{"compound": "WSi2", "space_group": "I4/mmm", "system": "C11b structure, equibiaxial tension in the (001) plane, out-of-plane stress relaxed", "method": "r2SCAN", "remark": "past the first instability in r2SCAN", "lowest normal-mode frequency of a small supercell at biaxial strain ε = 12% (centre-of-mass translations omitted, negative for an unstable mode) [THz]": -0.45}
{"compound": "CoSi2", "space_group": "Fm-3m", "system": "fluorite-type structure, in shear on (111) along [11-2], other stresses relaxed", "method": "r2SCAN", "remark": "past the first instability in r2SCAN", "lowest phonon frequency at 21% shear strain (small-supercell wavevectors, translational modes excluded, negative if imaginary) [THz]": 0.26, "lowest phonon frequency at 24.5% shear strain (small-supercell wavevectors, translational modes excluded, negative if imaginary) [THz]": -1.35, "lowest phonon frequency at 28% shear strain (small-supercell wavevectors, translational modes excluded, negative if imaginary) [THz]": -1.96}
{"compound": "HfSi2", "space_group": "Cmcm", "system": "C49 structure, axes c < a < b, in shear on (010) along [001], other stresses relaxed", "method": "r2SCAN", "lowest phonon frequency at 17.5% shear strain (small-supercell wavevectors, translational modes excluded, negative if imaginary) [THz]": -0.41}
{"compound": "TaN", "space_group": "P-6m2", "system": "WC-type, uniaxial compression along [0001], other stress components relaxed", "method": "r2SCAN", "remark": "past the first instability in r2SCAN", "frequency of the softest non-translational phonon mode in a small supercell under 20% compressive strain (negative values denote imaginary modes) [THz]": -0.85}
{"compound": "TiAl", "space_group": "P4/mmm", "system": "L1₀ structure, shear on the (110) plane in the [1-10] direction, all other stress components relaxed", "method": "r2SCAN", "remark": "run without spin, though a magnetic state lies lower at the highest stress", "lowest phonon frequency at 21% shear strain (small-supercell wavevectors, translational modes excluded, negative if imaginary) [THz]": 1.62}
{"compound": "InAs", "space_group": "F-43m", "system": "under uniaxial tension along [211], all other stress components relaxed", "method": "r2SCAN", "lowest vibrational frequency of a small supercell strained 17.5% in tension (rigid translations removed, imaginary shown as negative) [THz]": 1.04}
{"compound": "CdSe", "space_group": "P63mc", "system": "wurtzite-type, stretched along [10-10] with transverse and shear stresses relaxed to zero", "method": "r2SCAN", "lowest vibrational frequency of a small supercell strained 17.5% in tension (rigid translations removed, imaginary shown as negative) [THz]": 0.82}
{"compound": "Ni2Al3", "space_group": "P-3m1", "system": "D513, tensile strain along [2-1-10], remaining stresses relaxed", "method": "r2SCAN", "lowest vibrational frequency of a small supercell strained 12.5% in tension (rigid translations removed, imaginary shown as negative) [THz]": 2.70, "lowest vibrational frequency of a small supercell strained 15% in tension (rigid translations removed, imaginary shown as negative) [THz]": 1.10}